Simulation summary

| Crystal | Symmetry | System | Theory | Result |
|---|---|---|---|---|
| Na₅Cl₄Br | R3̄m | -1.2% biaxial strain in the (11-20) plane | GGA-PBEsol | c-axis length 48.58 Å; crystal density 2.483 g/cm³; ⟨d_NN⟩ 2.794 Å; shortest Br nearest-neighbour distance 2.892 Å; longest Br bond length in the first coordination shell 2.915 Å; strain component in the direction normal to (112̄0) 0.901 % |
| CuFeCl₄ | Cmmm | - | GGA-PBEsol | ΔE_f -0.68 eV/atom |
| LaLuAl₂O₆ | Fm3̄m | - | HSE06@PBE | theoretical minimum direct band gap 5.014 eV |
| NbSi₇C₄Ge₄ | P3m1 | - | GGA-PBEsol | crystal density 4.447 g/cm³; ⟨d_NN⟩ 2.078 Å; a 3.005 Å; c-axis length 29.98 Å; ⟨d⟩ from the Nb site to its 10 NNs 2.879 Å |